Al$_5$Mo (P6$_3$22, #182) / PBE / formation energy per atom -0.25 eV per atom
scheelite-type VYO$_4$ / r²SCAN+rVV10 (remark: doubtful: it includes the strain energy of another functional's geometry) / formation energy per atom -3.34 eV per atom
MgCdTe$_2$ (P3m1, #156) / r2SCAN (remark: doubtful: it includes the strain energy of another functional's geometry) / formation energy per atom -0.81 eV per atom
HfTiV2O8, sheet / RPBE / formation energy per atom -2.49 eV per atom
Al$_2$Ag$_2$SeS$_3$ (C2, #5) / PBEsol / formation energy per atom -0.71 eV per atom
Y$_2$AsPO$_8$ (I$\bar{4}$m2, #119) / LDA / formation energy per atom -3.02 eV per atom
AlIn$_4$P$_2$As$_3$ (Cm, #8) / LDA (remark: doubtful: it includes the strain energy of another functional's geometry) / formation energy per atom -0.26 eV per atom
HgPSe$_3$ (C2/c, #15) / PET-MAD-S 1.6 (machine-learned potential) (remark: doubtful: it includes the strain energy of another functional's geometry) / formation energy per atom -0.19 eV per atom